Simulation summary

C$_{13}$H$_6$S$_{12}$ [P$\bar{1}$], at 0.5 GPa
functional: HSE06+D3
average electron effective mass: 2.62 m_0

In$_2$Mg$_2$Se$_3$Te$_2$ [P$\bar{3}$m1], at the lattice parameters of Mg$_2$In$_2$S$_3$Te$_2$
functional: rev-vdW-DF2
average electron effective mass: 0.24 m_0

ScYLi$_2$Te$_4$ [Imma]
functional: EV93
average electron effective mass: 0.47 m_0

C6H9N3S2 [P21], -1.5% biaxial strain in the (001) plane
functional: rVV10
average electron effective mass: 1.94 m_0

Au$_2$KP [I$\bar{4}$2d]
functional: DFT (LDA)
average electron effective mass: 0.15 m_0

AlLi$_2$BSe$_4$ [I$\bar{4}$]
functional: DFT (r2SCAN)
average electron effective mass: 0.42 m_0

LuAlLa$_2$O$_6$ [Pm], +2% axial strain along [001] at fixed cross-section
functional: WC
average electron effective mass: 0.54 m_0

Cs4CdAs2 [R-3m]
functional: BLYP+D3(BJ)
average electron effective mass: 0.28 m_0

Al$_4$SiC$_4$ [P6$_3$mc], at 3 GPa
functional: DFT (PBEsol)
average electron effective mass: 0.32 m_0

C$_6$H$_8$B$_2$O$_4$ [P$\bar{1}$]
functional: rVV10
average electron effective mass: 1.61 m_0

C$_6$H$_4$S$_4$ [P$\bar{1}$], at 1.5 GPa
functional: PBEsol+D3
remark: doubtful
average electron effective mass: 3.22 m_0

TiZrO$_4$ [P2/c], -3% biaxial strain parallel to (010)
functional: DFT (PBEsol)
average electron effective mass: 1.85 m_0

Bi$_2$S$_2$Te [Immm]
functional: DFT (PBEsol)
average electron effective mass: 0.15 m_0

Zn$_4$Mg$_2$Se$_5$Te [Cm]
functional: DFT (PBEsol)
average electron effective mass: 0.12 m_0

Zn$_2$Ba$_4$PNAs$_2$ [Pm], -1% biaxial strain parallel to (001)
functional: BLYP+D3(BJ)
remark: doubtful
average electron effective mass: 0.73 m_0

Sn$_4$TiC$_5$ [P3m1]
functional: r2SCAN+rVV10
average electron effective mass: 0.71 m_0